Simulation summary

- yttrium aluminum garnet (Y$_{3}$Al$_{5}$O$_{12}$), rhenium incorporated on the aluminum sublattice ($\mathrm{Re_{Al}}$), 16a site, CN = 6 (O), d$_{avg}$ = 1.92 Å: DFT (r2SCAN) distance between Re and its nearest neighbor O in the +4 charge state 1.88 Å, displacement of Re from the lattice site in charge state +4 0.00 Å, distance between Re and its nearest neighbor O in the +3 charge state 1.92 Å, displacement of Re from the lattice site in charge state +3 0.00 Å, distance between Re and its nearest neighbor O in the +2 charge state 1.94 Å, displacement of Re from the lattice site in charge state +2 0.00 Å
- the transition state for diffusion of F into the Mo(111) surface, the most weakly bound atom of an adsorbed layer of 5.8 F atoms/nm² (3 per cell), with the others left on the surface, between its most stable site up to 2.15 Å deep and that 2.15 to 4.3 Å deep: rev-vdW-DF2 lower frequency of the two F modes orthogonal to the reaction coordinate in a rigid host 378 cm⁻¹, F vib. freq. (fixed host, higher of 2 modes ⊥ to path) 624 cm⁻¹
- HfZrO4 (Pc), F on O's site next to W on Hf's site, polar orthorhombic phase, Hf and Zr in alternate (001) planes, charge 0, spin 3/2, on the O site with 2 Hf and 1 Zr at a mean 2.11 Å, about C1 symmetry, nucleus: Zr with 7 O at 2.04 to 2.29 Å, 3.42 Å from the atom with the most spin: DD-PBE0 on HSE06 geometries (remark: hardly checked against measurements for such a metal; the isotropic part is numerically unsure by about 3 MHz; the isotropic part lacks core polarization) isotropic component of the ⁹¹Zr hyperfine tensor -5.03 MHz
- Si3H8 adsorbed on Co/Si-terminated CoSi(100) precovered with 1.9 (Cp) per nm², 1.56 nm² cell: optB88-vdW//rev-vdW-DF2 (remark: the same calculation in rev-vdW-DF2 missed its lab check on clean surfaces; an adsorbate has partly split; an adsorbed state may be short-lived; it may split as it lands) E$_{ads}$ (negative if bound) -2.81 eV
- am-Ga$_{2}$O$_{3}$, O atom (bonded to 3 Ga; 3.73 Å from the defect) at interstitial H (charge -1; as H on metal; nearest metals Ga at 1.6 Å, Ga at 2.0 Å, Ga at 3.1 Å, Ga at 3.6 Å and Ga at 3.6 Å): HSE06 on r²SCAN geometries (remark: such values missed their lab check; a learned potential made the glass; usually not the lowest form at this charge) nuclear quadrupole coupling constant C_Q of ¹⁷O 6.37 MHz
- pristine RuAl(110), ordered monolayer of the thiol C11H25NS (R-SH → RS* + ½ H2, R = 11-aminoundecyl), surface density 5.32 molecules per nm², 2 in each cell: rev-vdW-DF2 (remark: not checked against measurements; r2SCAN+rVV10's magnetism here may be an artefact) reaction energy per molecule relative to the uncoated surface and gas-phase molecules (negative = favorable) -2.93 eV, monolayer formation energy per unit area from the uncoated surface and the gas (negative if favourable) -15.6 eV/nm², substrate work function before coating 4.94 eV
- Si$_{0.5}$Ge$_{0.5}$(100)(2×1) with one Cl per dimer atom, etch step (*Ge)2(*GeCl)SiCl + Cl(g) → (*Ge)(*GeCl)SiCl2 + *Ge• (Cl• breaking the Si-Ge back bond, from the Si side), Si site with initial d(Si–Cl) = 2.04 Å and d(Si–Ge) = 2.38, 2.39, 2.46 Å, 1.22 nm² supercell: r²SCAN+rVV10 (remark: one random arrangement of the alloy; without the halogen atom's spin-orbit coupling) ZPE correction to E$_{ads}$ before reaction 0.01 eV
- titanium trialuminide (TiAl$_{3}$) (No. 139), V_Ti–Ar complex: PBEsol on rescaled r²SCAN geometries (remark: not checked against measurements; the lowest interstitial has a host atom off its site, which may take a high barrier to reach; in the undisturbed crystal it would dissolve less, bind to vacancies much more strongly and perhaps move faster) log10 of the vacancy concentration per host atom required to trap 50% of the Ar at 100 °C -50.0, log10 of the vacancy concentration per host atom required to trap 50% of the Ar at 400 °C -27.8, log10 of the vacancy concentration per host atom required to trap 50% of the Ar at 800 °C -17.5
- freestanding (111)-oriented monoclinic Hf$_{0.5}$Zr$_{0.5}$O$_{2}$ (P21/c) thin film with a thickness of 6 cation layers, Hf and Zr in alternate planes, bare, doped with 1 Si for Hf per 49 Å² cell, dopants in the second cation layer: LDA on r²SCAN+rVV10 geometries (remark: not checked against measurements) silicon doping energy ΔE for film + SiO2 (α-cristobalite) → doped film + HfO$_{2}$ (monoclinic) 1.333 eV per Si, change in E$_{vac}$(dopant side) − E$_{vac}$(far side) due to doping -0.02 eV
- unmodified rhodium (111), ordered monolayer of the phosphonic acid C12H27O3P (R-PO(OH)2 → RPO3* + H2, R = dodecyl), surface density 3.22 molecules per nm², 1 in each cell: optB88-vdW on rev-vdW-DF2 geometries (remark: not checked against measurements) reaction energy per molecule relative to the uncoated surface and gas-phase molecules (negative = favorable) -2.20 eV
- wet chemical oxidation of the Si-Ge bond in SiGe (cluster model SiH$_{3}$-GeH$_{3}$) by aqueous H$_{2}$SO$_{5}$, 3 additional explicit water molecules, 1 M preassociated etchant, single-step oxidation: PBE0-D3(BJ)/SMD//B3LYP-D4 (remark: this method missed its lab check) ΔG(separated reactants → reactant complex) at 25 °C 27.9 kJ/mol, free-energy barrier relative to infinitely separated reactants, Si-O forms, Ge-O forms, Si-Ge breaks, O-O breaks, 2 H transfers, 25 °C 117.3 kJ/mol, relative free energy of the product complex (PC) at 25 °C, with the sum of the isolated reactants set to zero -406.4 kJ/mol
- Co(0001) (clean surface), C atom (bonded to 3 H and Al) of intact adsorbed AlMe2Cl, surface coverage 1.19 nm⁻²: RPBE ΔSCF on r²SCAN+rVV10 geometries (remark: not checked against measurements; partly dissociated, with a bond stretched by over 18%; at best metastable, as a reacted form is lower; the hole is probably overscreened in this small cell) ΔBE(C 1s) vs. C bonded to 3 H and Al in AlMe2Cl(g) (adsorbate-free surface work function added) -1.49 eV